Computed values

Ca6As2PBr3 [C2/m] / r2SCAN+rVV10 / 4s orbital population per As atom (occupied states) 1.8 / occupied As 4s band center relative to the valence band maximum -9.04 eV / 4p orbital population per As atom (occupied states) 5.0 / occupied As 4p band center relative to the valence band maximum -0.84 eV / 3p orbital population per P atom (occupied states) 5.0 / occupied P 3p band center relative to the valence band maximum -1.00 eV
Tb7RuI12 [#148] / r2SCAN+rVV10 / calculated density 6.14 g/cm3
CuInHfTe2S [Cmcm] / r²SCAN / average Bader volume of Cu 13.6 Å³ / average Bader volume of In 26.7 Å³ / average Bader volume of Hf 14.1 Å³ / average Bader volume of Te 35.9 Å³ / average Bader volume of S 23.6 Å³
MoGa5 [#182] / r²SCAN / interband ε_2 at 3 eV 32 / interband ε_2 at 5 eV 13
C10H20CuN2O6 [P21/c] / r2SCAN+rVV10 / volume per atom 8.9 A^3/atom
Ir4Au2B3 [Amm2] / r²SCAN / lightness (L*) 76 / a* -2 / CIELAB b* 1 / chroma C* 2
MgSe [P42/mnm] / r2SCAN+rVV10 / volume per atom 27.1 A^3/atom
Cu4OF6 [P1] / HSE / calculated electronic band gap 4.12 eV
NpRh2Si2 [#139] / r²SCAN / 6d orbital population per Np atom (occupied states) 2.5 / E_F-referenced center of mass of the occupied Np 6d partial DOS -3.24 eV / 5f orbital population per Np atom (occupied states) 4.1 / E_F-referenced center of mass of the occupied Np 5f partial DOS -0.87 eV / 4d orbital population per Rh atom (occupied states) 8.3 / E_F-referenced center of mass of the occupied Rh 4d partial DOS -3.40 eV
RbYZnCl6 [P-31c] / r2SCAN+rVV10 / distance to the convex hull 45 meV per atom / E_coh 3.82 eV atom⁻¹ / calculated density 2.78 g/cm3
CaSiCl [#166] / r2SCAN+rVV10 / distance to the convex hull 56 meV per atom / E_coh 4.35 eV atom⁻¹ / calculated density 2.38 g/cm3
Ti3Cu4In [#123] / r²SCAN / average Bader volume of Ti 11.2 Å³ / average Bader volume of Cu 16.5 Å³ / average Bader volume of In 17.8 Å³